Ti3Sn [Pmmn], on the lattice of Ti3Al by DFT-LDA => DOS within ~0.2 eV of EF 1.009 states/eV per atom
TiTaCo2Si2 [Amm2] by DFT (r2SCAN) => mean atomic volume 13.0 Å³/atom
MgGeP2 [I-42d], -1% biaxial strain in the (100) plane by HISS+SOC => frequency of the lowest Γ-point optical mode (negative values denote imaginary frequencies) 121.2 1/cm
BaAu2GeTe4 [I222] by hybrid DFT (HSE06) => formation energy -0.62 eV atom⁻¹